[scalar-relativistic r²SCAN] neutral Sb atom interacting with a neutral Pb atom in vacuum, for the lowest-energy unrestricted determinant found: ⟨S²⟩ at 0.4 Å = 3.76, ⟨S²⟩ at 0.45 Å = 3.76, ⟨S²⟩ at 0.5 Å = 3.76, ⟨S²⟩ at 0.6 Å = 8.76, ⟨S²⟩ at 0.7 Å = 3.76, ⟨S²⟩ at 0.8 Å = 3.76
[DFT-r2SCAN] 2H-molybdenum disulfide in P6_3/mmc, substitutional N on the S site (N_S), 2H phase, experimental lattice constants, charge state 0, C_3v symmetry: average distance between the defect N atom and 3 neighboring Mo atoms = 2.006 Å, net spin magnetic moment = 1 Bohr magnetons
[DFT-PBEsol] perovskite-phase SrTiO3 with La occupying 2 of the Sr sites and Ga occupying 2 of the Ti sites in 8 formula units, Cm (No. 8), one SQS, σij = 0 (remark: not checked against measurements): softest optical mode frequency at Γ (40 atoms per cell, LO-TO splitting not included) = 27 cm⁻¹, ω_max(Γ) (optical modes, 40-atom cell, no LO-TO splitting) = 797 cm⁻¹
[r²SCAN+rVV10] NaCl-type GaN with Gd substituting 8.33% of the cations, zero pressure, one Ga44Gd4N48 SQS: cell volume normalised by the number of cation sites = 19.85 Å^3
[LAK + Boltzmann transport with a constant mean free path] Bi3Sr4 in I-43d, relaxed using the r2SCAN functional (remark: the same calculation in r2SCAN missed its lab check; without dispersion, so weakly bound layers or chains may lie too far apart): low-field ordinary Hall constant at 295 K (positive if hole-like) = 16.2 ×10⁻¹⁰ m³/C
[RPBE on rescaled r²SCAN geometries] purple plague in Fm-3m, F bound to the Al vacancy (remark: not checked against measurements; it has a very soft mode at the vacancy, so its vibrations are rough): log10 of the vacancy concentration per host atom required to trap 50% of the F at 100 °C = -10.9, log10 of the vacancy concentration per host atom required to trap 50% of the F at 400 °C = -6.1, log10 of the vacancy concentration per host atom required to trap 50% of the F at 800 °C = -3.9
[B2GP-PLYP-D3(BJ)//ωB97X-D3(BJ)] the gas-phase ion-pair formation e⁻ + ZrF4(OMe2) → ZrF4⁻ + Me2O⁺ + e⁻ (remark: not checked against measurements): thermochemical onset at 0 K = 10.20 eV
[DFT-r2SCAN] R3m-phase InGaZnO4 doped on the Zn site at Zr/(Zr + Zn) = 11.1 at.% (1.4×10²¹ Zr atoms/cm³), Ga/Zn layer-ordered crystal, periodic neutral dopants, pristine r2SCAN cell, no SOC (remark: not checked against measurements): carrier group velocity at the Fermi surface divided by that of the pristine host band, corrected for the array's zone folding = 1, spectral weight of the band crossing EF after unfolding = 96 %, fraction of the band's weight on zirconium at the Fermi surface = 0.9 %, contribution of the replaced host atom to the band at the Fermi surface before doping = 1.1 %
[r²SCAN+rVV10] chlorinated monoclinic HfO2(-111), with 9.2 Cl per nm², reaction Hf* + 4 Cl* + HNMe2(g) → Hf vacancy + HfCl3(NMe2)(g) + HCl(g) at a top Hf atom (originally bonded to 4 O and 3 Cl), 1.31 nm² cell (remark: this method missed its lab check on which materials etch; includes the strain of a crowded layer; may include a rearrangement of the surface): overall ΔE per removed atom = 2.26 eV
[B2GP-PLYP-D3(BJ)//ωB97X-D3(BJ)] gas-phase dissociation InMe(nBu) → InMe + nBu (remark: not checked against measurements): bond cleavage energy at 0 K = 0.87 eV
[DFT-r2SCAN] interstitial F in amorphous InGaZnO4 of low density (5.53 g/cm³), charge -1, as a fluoride ion, with F bonded to Zn at 2.01 Å, In at 2.06 Å (remark: a learned potential made the glass): highest defect-mode frequency in the harmonic, fixed-host approximation = 413 cm⁻¹, Bader effective charge of that F = -0.76 e
[r²SCAN+rVV10] MoSi2N4/MoSi2N4 bilayer at 0° twist in AbBcBbA BcCaCcB registry, bottom-up stacking notation, uppercase anions, clamped-ion calculation in an external out-of-plane field D/ε0 (up is positive), top-minus-bottom vacuum potential difference with the external ramp removed (remark: not checked against measurements): dipole potential step at E_ext = -2 V/nm = -2948.2 mV, dipole potential step at E_ext = -1 V/nm = -1409.3 mV, dipole potential step at E_ext = -0.4 V/nm = -485.9 mV, dipole potential step at E_ext = 0 V/nm = 129.7 mV, dipole potential step at E_ext = 0.4 V/nm = 745.3 mV, dipole potential step at E_ext = 1 V/nm = 1668.8 mV
[DFT-r2SCAN] Zn-decorated bcc Mo Σ3(110) twist GB, 1 solute atom per 0.84 nm² (remark: not checked against measurements): E_seg^FS (substitutional site in bulk Mo → most stable site on either fracture surface, negative = bound) = -1.02 eV
[PBE0-D3(BJ)] gas-phase reaction Ir(EtCp)(CO)2 + H2 → IrH(CO)2 + EtCpH: magnitude of the imaginary vibrational frequency at the first-order saddle point = 1183 cm⁻¹, rTS(H-H, breaking) = 1.162 Å, RTS(Ir-C) for bond breaking = 2.875 Å, forming C-H bond length in the transition state = 1.479 Å, forming Ir-H bond length in the transition state = 1.676 Å
[ωB97M-V/SMD//B3LYP-D4] the third transition state in the aqueous cleavage of the Si-Sn bond of Si(OH)3-SnH3 (a cluster model of SiGeSn) by HF2⁻, 3 further explicit waters, etchant at 1 mol/L, associative path; at this point: H transfer: net atomic charge of the silicon centre from intrinsic atomic orbitals = 1.99 e, q_IAO(leaving Sn) = 0.12 e
[rev-vdW-DF2] Si2H6 adsorbed on I-precovered (5.2 nm⁻²) Si-terminated NbSi2(10-12), lateral cell area: 1.53 nm² (remark: the surface itself rearranges; an adsorbed state may be short-lived): maximum Si–H bond distance in the adsorbate = 1.50 Å, internal Si-Si bond length of the adsorbate = 2.35 Å
[DFT-HSE06] an O vacancy near the interface of SiO2 on 4H-SiC(1-100), 4.6 Å into the amorphous SiO2 from interface 2, at a site bonded to 2 Si (remark: one site in one model): net spin magnetic moment in charge state -1 = 1 Bohr magnetons, nearest Si–Si spacing across the vacancy for q = -1 = 3.70 Å, highest Hirshfeld atomic spin density, on Si, q = -1 = 0.40 Bohr magnetons
[scalar-relativistic MP2] an isolated pair of neutral Tc and Os atoms, lowest electronic state found, head-on collision, by centre-of-mass energy (remark: not checked against measurements; lacks spin-orbit coupling, which matters here; less sure, as one determinant describes the pair poorly; far from CCSD(T), as second order isn't enough): classical turning point at 1 eV = 1.644 Å
[RPBE//rev-vdW-DF2] SiCl2CH2CHCH2* → CH2CHCH2* + SiCl2* on Ni/Si-terminated NiSi(111) (remark: not checked against measurements): energy of reaction with all species adsorbed separately = -0.52 eV
[LC-ωPBE-D3(BJ)/SMD//B3LYP-D4] Si–N bond cleavage by F⁻ in the silicon nitride cluster model Si(NH2)(OH)2-NH2 in aqueous solution, associative attack at 1 molar etchant, with 3 more water molecules included explicitly (remark: this method missed its lab check; the change with temperature is unreliable; ωB97M-V's Si-N barriers are far below those from measured etch rates): log10(k_Eyring/s⁻¹) per bond at 80 °C with 1 mol/L etchant = 1.3
[binary-encounter-Bethe (BEB) theory on Hartree-Fock orbitals with an ωB97M-V threshold] gaseous MgCl, name: magnesium monochloride (remark: not checked against measurements): total cross section for ionization by electron impact at 50 eV = 6.81 Å², total cross section for ionization by electron impact at 70 eV = 6.63 Å², total cross section for ionization by electron impact at 100 eV = 6.03 Å², total cross section for ionization by electron impact at 200 eV = 4.36 Å², total cross section for ionization by electron impact at 500 eV = 2.38 Å², total cross section for ionization by electron impact at 1000 eV = 1.40 Å²
[r²SCAN+rVV10] O-adsorbed TiN(100) (θ = 1.4 O/nm², initially adsorbate-free surface), A = 0.71 nm² per surface cell (remark: a rebuilt layer, which a real surface needn't reach): ⟨q_Bader⟩ before modification, surface Ti sites taking up 1 added O = 1.84 e, ⟨q_Bader⟩ after modification, surface Ti coordinated by 1 added O = 2.01 e, average initial length of the Ti–N back bonds left unbroken by the modification, for surface Ti atoms that bond to 1 added O = 2.118 Å, dbb(Ti–N), mean over intact back bonds, after modification, surface Ti bonded to 1 added O = 2.191 Å
[CCSD(T)//ωB97X-D3(BJ)] the gas-phase dissociative ionization e⁻ + AlCl3(NH3) → AlCl3⁺ + NH3 + 2 e⁻ (remark: not checked against measurements): thermochemical onset at 0 K = 13.11 eV
[r²SCAN ΔSCF on r²SCAN+rVV10 geometries] bare Si(100), with buckled dimers (p(2×2)), Si atom (in SiH3; bonded to 3 H, and to Si of the surface) of reacted SiH3Cl (split into SiH3 (on Si) and Cl (on Si)), coverage 0.85 per nm² (remark: not checked against measurements; other products may be lower): ΔEB(Si 2p3/2) relative to gaseous SiH3Cl (reference Si bound to 3 H and Cl) = -2.89 eV, initial-state part of the Si 2p3/2 shift (relative to Si bonded to 3 H and Cl in gaseous SiH3Cl) = -0.57 eV, final-state (screening) part of the Si 2p3/2 shift (relative to Si bonded to 3 H and Cl in gaseous SiH3Cl) = -2.32 eV
[ωB97M-V//ωB97X-D3(BJ)] gaseous AlMe(OMe)2, name: dimethoxo(methyl)aluminium: oxygen 2p content of the orbital vacated by vertical electron removal = 76 %, hydrogen 1s content of the orbital vacated by vertical electron removal = 15 %, carbon 2p content of the orbital vacated by vertical electron removal = 7 %, rms radius of the orbital vacated by ionization without geometry relaxation = 2.1 Å
[RPBE//rev-vdW-DF2] reaction RuOF4(g) + 1/2 CH3CH(CH3)OH(g) → Ru(s) + 3/2 CF2O(g) + 3/2 H2(g) + HF(g) (remark: this method missed its lab check, putting depositions too far uphill): electronic reaction energy ΔEr = -1.39 eV, Gibbs free energy of reaction at 200 °C and 1 bar partial pressure of each gas = -3.25 eV, Gibbs free energy of reaction at 300 °C and 1 bar partial pressure of each gas = -3.57 eV, Gibbs free energy of reaction at 400 °C and 1 bar partial pressure of each gas = -3.89 eV
[r²SCAN ΔSCF] amorphous In-Ga-Zn oxide (In:Ga:Zn = 1:4:1), In atom (with a share of the trapped electrons; neighbours O at 2.11, 2.23, 2.27 and 2.46 Å; nearest metal Ga at 2.66 Å; 4.24 Å from the defect) at interstitial H (charge -1; as a hydroxyl; nearest metals Ga at 2.4 Å, Ga at 2.5 Å, Ga at 2.9 Å, In at 3.1 Å and Ga at 3.3 Å) (remark: not checked against measurements; a learned potential made the glass; metals trap two of the electrons, and in HSE06 such forms are almost never as stable as charge +1; without the cell's charged background, about 0.2 eV higher per unit of positive charge): indium 3d core-level binding energy minus its mean value in the film without defects = -0.76 eV
[transition-state theory on r²SCAN+rVV10] SrTiO3 glass, reaction Ti-O + H2O → Ti-OH + H-O of one molecule with one Ti-O bond, for one 1.78 Å bond taken as typical, with O (coordinated to 1 Ti and 3 Sr, at 99°, 108° and 133° to the bond) displaced from the attacked Ti (4-fold coordinated by O) (remark: not checked against measurements; a learned potential made the glass; other bonds change too; may be several orders of magnitude too high; the search is unsure in glasses with a metal; includes the molecule's move from another atom, where it may react more easily; the attacked bond doesn't fully break; no tunnelling or back reaction): log10 of the reaction rate constant k in s⁻¹ at 25 °C, starting from the molecular precursor state beside the bond = -6.8
[harmonic transition-state theory on rev-vdW-DF2] elementary step SiBrI3* + * → SiBrI2* + I* on tetragonal WSi2(112) with Si termination (remark: this method missed its lab check on barriers; an adsorbate has partly split): log₁₀ of the forward rate constant kf (s⁻¹) at 200 °C = 11.5, log₁₀ of the forward rate constant kf (s⁻¹) at 300 °C = 11.5, log₁₀ of the forward rate constant kf (s⁻¹) at 400 °C = 11.6
[harmonic transition-state theory on rev-vdW-DF2] reaction Sc(N(CH3)2)2* + H* → Sc(N(CH3)2)* + HN(CH3)2* on Al/Sc-terminated Al3Sc(111) (remark: this method missed its lab check on barriers; the saddle is only one stage's, and another may be higher; DFT didn't follow the whole path): log10 of the forward rate constant in s⁻¹ at 200 °C, per site at unit coverages = 0.4, log10 of the forward rate constant in s⁻¹ at 300 °C, per site at unit coverages = 2.9, log10 of the forward rate constant in s⁻¹ at 400 °C, per site at unit coverages = 4.6, log10 of the reverse rate constant in s⁻¹ at 300 °C, per site at unit coverages = 10.2
[r²SCAN+rVV10] amorphous SiO2 bearing 4.1 OH per nm², with adsorbed MoCl5, intact molecule, surface coverage 0.69 nm^-2 (remark: this method missed its lab check; one small patch, and a learned potential made the glass; the surface is metastable, as it has a lower form): electronic adsorption energy ΔE_ads, exothermic negative = -1.03 eV
[harmonic transition-state theory on optB88-vdW//rev-vdW-DF2] reaction cod* → cyclo[CH2CH2CHCHCH2CHCHCH]* + H* on Al/Ir-terminated IrAl(110), cod: 1,5-cyclooctadiene (remark: the same calculation in rev-vdW-DF2 missed its lab check on barriers): log₁₀ of the forward rate constant kf (s⁻¹) at 200 °C = 5.4, log₁₀ of the forward rate constant kf (s⁻¹) at 300 °C = 6.7, log₁₀ of the forward rate constant kf (s⁻¹) at 400 °C = 7.7, log10 of the reverse rate constant in s⁻¹ at 300 °C, per site at unit coverages = 5.6, log₁₀ of the surface reaction probability per collision from the gas phase at 300 °C = 0.0